Computed values

When ilmenite-type zinc metasilicate is calculated with r2SCAN+D3(BJ)-ATM, the calculated largest energy gap near the Fermi level is 4.791 eV and the calculated E_LUMO − E_HOMO is 4.791 eV.

When a (001)-oriented Ni₂Cu surface (space group C2/c) (8.1 Å slab) is calculated with r2SCAN meta-GGA, the calculated band-gap energy is 0.00 eV.

When the (100) surface of SrRuIrSi2 (space group I-4m2) (8.3 Å film) is calculated with DFT (PBEsol), the mean density of states in a window of roughly ±0.2 eV centred on EF is 0.615 states/eV per atom.

We ran HSE06 hybrid DFT on Co₂NiAl₄ (space group R3m) and found that its magnetic moment is 0.42 Bohr magnetons per atom.

We ran HSE06 hybrid DFT on silica (space group C2/m) and found that its calculated largest energy gap near the Fermi level is 7.336 eV and its calculated E_LUMO − E_HOMO is 7.336 eV. In experiments on SiO2 (amorphous, fused silica), the band gap is 9.0 eV (298 K).

We ran vdW-DF-C09 on Sr4MgIn3 (space group R-3m) (remark: doubtful: it includes the strain energy of another functional's geometry) and found that its E_form is -0.47 eV per atom.

We ran DFT (PBEsol) on ordered Cd₀.₇₅Mg₀.₁₂₅Zn₀.₁₂₅S (space group Pm) and found that its harmonic average of the effective mass of holes over crystal directions is 0.345 m₀ and its energy of mixing ΔE_mix (reference states: Cd₃ZnS₄ and Cd₃MgS₄, both in space group R3m) is -0.251 meV/atom.

When Ca2MgO3 (space group Immm) is calculated with r2SCAN+D4, the calculated band-gap energy is 4.76 eV.

We ran r2SCAN meta-GGA on Mn substituting for Li in KLi2As (space group Pmmn) (1 in 32) and found that its energy of substitution is 1.45 eV.

When Nb₅V₂CN₆ (space group P3m1) is calculated with MACE-MPA-0 (machine-learned potential), the bulk elastic modulus is 322 GPa.

When a (100)-oriented TiCo₂Al₂ surface (space group I4mm) (11.2 Å slab) is calculated with r2SCAN meta-GGA, the mean density of states in a window of roughly ±0.2 eV centred on EF is 0.436 states/eV per atom, the spin polarization P close to the Fermi level is 33.35 % and the highest spin moment of any atom is 1.744 μ_B.

When a vanadium-on-Hf substitution in hafnium oxide (space group P4₂/nmc) (1 out of 16) is calculated with HSE06 hybrid DFT (remark: doubtful: two programs disagree under PBEsol), the energy of substitution is 3.39 eV.

We ran rev-vdW-DF2 on a Ni-on-Pt substitution in La₂Pt₆PdB (space group R-3m) (1 out of 24) and found that its mean density of states in a window of roughly ±0.4 eV centred on EF is 0.519 states/eV per atom.

We ran r2SCAN-L on ordered CaPb₂Se₁.₅S₁.₅ (space group Pmmm) (remark: doubtful: it includes the strain energy of another functional's geometry) and found that its E_form is -1.20 eV per atom.

When ordered Ba₂IrAl₀.₇₅Ga₀.₂₅ (space group R3m) is calculated with PET-OMAD-S (machine-learned potential), the energy of mixing ΔE_mix (reference states: Ba₂IrAl and Ba₂IrGa, both in space group R3m) is -0.428 meV/atom.

When the (100) surface of BaAg2In2 (space group P4/nmm) (9.5 Å film) is calculated with WC (remark: doubtful: the cells may differ in a second way, such as a distortion that only some of them made, so their differences needn't come from the stated change), the work function φ is 3.12 eV.

When a neutral missing Fe atom in FeCo₂Ga (space group P4/mmm) (simulation box of 32 atoms) is calculated with r2SCAN meta-GGA, the mean density of states in a window of roughly ±0.4 eV centred on EF is 0.590 states/eV per atom, the spin polarization P close to the Fermi level is -41.21 %, the net spin magnetization integrated over the cell is 41.32 μ_B and the highest spin moment of any atom is 3.043 μ_B.

When a neutral Co-on-Zr antisite defect in Zr₂CoNi₃Si₄ (space group P-4m2) (simulation box of 40 atoms) is calculated with DFT (PBEsol), the mean density of states in a window of roughly ±0.4 eV centred on EF is 0.524 states/eV per atom, the spin polarization P close to the Fermi level is -2.76 %, the net spin magnetization integrated over the cell is 3.28 μ_B and the highest spin moment of any atom is 1.339 μ_B.

We ran r2SCAN-L on cubic perovskite BaMoO₃ and found that its V/N is 13.3 Å³/atom.

We ran TPSS on K2PtI2Br2 (space group Cmmm) and found that its electron band mass is 0.53 m₀.

When In₄Al₂P₃Sb₂As (space group R3) is calculated with DFT-LDA (remark: doubtful: it includes the strain energy of another functional's geometry), the energy of mixing ΔE_mix (reference states: In₄Al₂P₃As₃ and In₄Al₂P₃Sb₃, both in space group R3) is 4.990 meV/atom.

We ran PET-MAD-S 1.6 (machine-learned potential) on a (10-10)-oriented PdSn surface (space group P6₃/mmc) (10.6 Å slab) and found that its specific surface energy is 0.92 J m⁻².

We ran r2SCAN meta-GGA on a Ca-on-Ba substitution (12-fold site) in Ba₂SrIn (space group P4mm) (1 out of 16) and found that its mean density of states in a window of roughly ±0.4 eV centred on EF is 1.102 states/eV per atom.

When a Hg-on-Al substitution (next to 5 Al, 2 Rh and 2 Ti) in Ti₂RhCuAl₈ (space group P4/mmm) (1 out of 16) is calculated with DFT (PBEsol), the mean density of states in a window of roughly ±0.4 eV centred on EF is 0.543 states/eV per atom.

We ran DFT (PBEsol) on the neutral Sb self-interstitial in In₅GaAs₂Sb₄ (space group Pm) (simulation box of 24 atoms) and found that its mean density of states in a window of roughly ±0.4 eV centred on EF is 0.449 states/eV per atom.

When In substituting for Ag in Ag (space group Fm-3m) (1 in 27) is calculated with HSE06 hybrid DFT (remark: doubtful), the mean density of states in a window of roughly ±0.4 eV centred on EF is 0.288 states/eV per atom.

When a neutral Sb-on-Au antisite defect in SrAu₄Sb (space group F-43m) (24-atom supercell, referenced to the pure elements) is calculated with OFR2 (remark: doubtful: it includes the strain energy of another functional's geometry), the E_f is 0.30 eV.

When Ti4Fe3RuAl8 (space group P-43m) is calculated with vdW-DF2, the E_form is -0.42 eV per atom.

When Pd4AgAu3Zn2 (space group Amm2) is calculated with PET-OMAD-S (machine-learned potential), the E_form is -0.31 eV per atom.

We ran r2SCAN meta-GGA on the (100) surface of Mg2CdZnO4 (space group I-42m) (7.1 Å film) and found that its ionization potential (IP) is 6.22 eV.

We ran MACE-MPA-0 (machine-learned potential) on a neutral missing P atom in Li₅PS (space group P4/mmm) (56-atom supercell, referenced to the pure elements) and found that its E_f is 3.20 eV.

We ran r2SCAN+SOC on Mo substituting for Ta (site 3 of 3) in VTaC2 (space group P3) (1 in 9) and found that its mean density of states in a window of roughly ±0.4 eV centred on EF is 0.455 states/eV per atom.